GGA-PBEsol predicts that diffusion of the interstitial F along the Σ9 (221)[1-10] symmetric tilt grain boundary in CsCl-type NiAl (remark: not checked against measurements) has a defect segregation energy, E$_{seg}$, from the NiAl bulk to the boundary (negative for attraction) of -2.25 eV.